Task: estimate the PBEsol+DMFT result for N on the S site (site 2 of 7) in Nb2Hf2S7Te (Cm) (1 in 14).
Answer: largest persistent d-electron local moment in the paramagnet 0.245 μ_B and largest instantaneous d-shell magnetic moment 1.692 μ_B

Task: estimate the rev-vdW-DF2 result for Al4HgAg7 (C2/m) (far pair) (remark: doubtful: it includes the strain energy of another functional's geometry).
Answer: E(pair) − E(isolated defects) 0.041 eV